| Compound | Symmetry | Theory | E_above_hull [meV/atom] | Cohesive energy E_c [eV atom⁻¹] | Calculated density [g cm⁻³] | Energy of formation including the spin-orbit interaction [eV atom⁻¹] |
|---|---|---|---|---|---|---|
| Sr4As2Te | Fd-3m | r2SCAN+rVV10 | 102 | 3.79 | 3.63 | -1.448 |